According to r²SCAN, B on C's site next to interstitial O in 4H-SiC (P63mc) (4H polytype, charge +1, on the C site with 4 Si at 1.89 Å) (remark: such values missed their lab check) has an initial-state C 1s binding-energy shift from the perfect crystal (mean over 3 atoms 3.0 Å from the defect's centre, the lower in value of 2 sorts there) of 0.37 eV, an initial-state C 1s binding-energy shift from the perfect crystal (mean over 2 atoms 3.0 Å from the defect's centre, the higher in value of 2 sorts there) of 0.92 eV, an initial-state C 1s binding-energy shift from the perfect crystal (one atom 3.1 Å from the defect's centre, the lower in value of 2 sorts there) of 0.38 eV, an initial-state C 1s binding-energy shift from the perfect crystal (one atom 3.1 Å from the defect's centre, the higher in value of 2 sorts there) of 0.48 eV, an initial-state C 1s binding-energy shift from the perfect crystal (mean over 4 atoms 3.3 Å from the defect's centre) of 0.33 eV and an initial-state C 1s binding-energy shift from the perfect crystal (one atom 4.9 Å from the defect's centre) of 0.47 eV.